Calculated properties

crystal, symmetry, functional, remark, energy of mixing from InN and InBi in the F-43m structure [meV/atom]
In4BiN3, "P-43m, no. 215", HSE06 hybrid DFT, doubtful: it includes the strain energy of another functional's geometry, 430.1
In4Bi3N, "P-43m, no. 215", r2SCAN meta-GGA, doubtful: the cell and its end members may not have kept one structure, 223.1